- amorphous SiO2 with 4.1 OH per nm², N atom (in C11H24HfN3; bonded to H, 2 C and Hf; donating an H bond to O) of reacted HfCp(NMe2)3 (turned into C11H24HfN3 (with H from the slab, on O)), coverage 0.69 per nm²: r2SCAN ΔSCF on r2SCAN+rVV10 geometries (remark: not checked against measurements; one small patch, and a learned potential made the glass; the surface is metastable, as it has a lower form; other products may be lower) N 1s core-level shift (CLS) from the N site with 2 C and one Hf as bonded neighbors in gas-phase Hf(C5H5)(NMe2)3 2.34 eV, initial-state contribution to the N 1s core-level shift relative to N bonded to 2 C and Hf in gas-phase HfCp(NMe2)3 2.43 eV, N 1s final-state shift with respect to N bonded to 2 C and Hf in the free HfCp(NMe2)3 molecule -0.09 eV
- beta-Si3N4 (P63/m), Si on N's site next to a vacancy of N, charge -3, spin 1/2, on the N site with 3 Si at a mean 1.74 Å and the N site with 3 Si at a mean 1.74 Å, about C1 symmetry, nucleus: Si with 3 Si at 2.18 to 2.20 Å, part of the defect, 3.39 Å from the atom with the most spin: DD-PBE0 on HSE06 geometries (remark: the isotropic part lacks core polarization) Fermi-contact hyperfine coupling a for silicon-29 21.5 MHz, anisotropic ²⁹Si hyperfine constant b (A∥ = a + 2b) 2.60 MHz
- a-InGaZnO4 (low density, 4.75 g/cc), O atom (bonded to 3 In; 3.19 Å from the defect) at an O vacancy holding one H (charge +1; as H on metal; the missing O was bonded to 2 In and 1 Ga; nearest metals Ga at 1.8 Å, In at 2.3 Å, In at 2.7 Å, Zn at 3.2 Å and In at 3.5 Å): r²SCAN (remark: not checked against measurements; a learned potential made the glass; without the cell's charged background, about 0.2 eV higher per unit of positive charge; with the core hole its sign may differ) initial-state chemical shift of the O 1s binding energy from its mean in the defect-free film -0.12 eV, initial-state ΔBE(O 1s) vs. the same atom without the defect 0.18 eV
- amorphous HfO2 with 6.7 OH per nm², reaction [C2H3O2]* + Ru(tmm)(CO)3 → [C2H3O2]Ru(tmm)(CO)2* + CO (Ru(tmm)(CO)3 = tricarbonyl(trimethylenemethane)ruthenium) at a full inhibitor layer of acetic acid (bound by AcOH + OH* → C2H3O2* + H2O; 6.7 per nm²), 1.19 nm² cell, gas at 10 Pa: transition-state theory on ωB97M-V//r2SCAN+rVV10 (remark: not checked against measurements; an unconfirmed saddle; one patch of a glass that a learned potential made; with estimated vibrations) lg(r_net / s⁻¹) per site, competing pathways excluded, T = 150 °C -15.4, lg(r_net / s⁻¹) per site, competing pathways excluded, T = 250 °C -12.6, lg(r_net / s⁻¹) per site, competing pathways excluded, T = 350 °C -10.6
- H adatom on Ru(0001) precovered with 2.5 CN per nm², surface cell area 1.59 nm²: optB88-vdW//rev-vdW-DF2 (remark: the same calculation in rev-vdW-DF2 missed its lab check on clean surfaces) formation energy with H2(g) as the reference state -0.52 eV
- clean Mo(110), Cl atom (bonded to 3 Mo of the surface) of the adsorbed product of the step HfCl4 → HfCl3* + Cl*, coverage 0.89 × 10¹⁴ cm⁻²: r2SCAN ΔSCF on r2SCAN+rVV10 geometries (remark: not checked against measurements; the product may have lower forms) Cl 2p3/2 binding energy shift relative to Cl bonded to Hf in gas-phase HfCl4 (work function of the adsorbate-free surface added) -2.11 eV, Cl 2p3/2 initial-state shift vs. Hf-bound Cl in HfCl4(g), adsorbate-free surface work function added 0.85 eV, final-state contribution to the Cl 2p3/2 core-level shift relative to Cl bonded to Hf in gas-phase HfCl4, with the work function of the adsorbate-free surface added -2.96 eV
- Si (No. 227), ordered Be-for-Si substitution (1 per 16 Si sites), cell formula Si15Be, SG F-43m, charge 0, shear plane (111), shear direction [11-2], other σ_ij = 0: r²SCAN strain energy at 21% shear strain 98.1 meV per atom, strain energy at 24.5% shear strain 131.3 meV per atom, strain energy at 28% shear strain 166.9 meV per atom, strain energy at 31.5% shear strain 204.3 meV per atom, strain energy at 35% shear strain 243.1 meV per atom, strain energy at 38.5% shear strain 282.4 meV per atom
- Cu (Fm-3m), jump of one solute Re atom into a neighboring Cu vacancy, 2.53 Å jump with fractional vector 0, 0.5, 0.5: GGA-PBEsol (remark: not checked against measurements; not relaxed in its magnetic state) saddle-point energy relative to the initial state 1.12 eV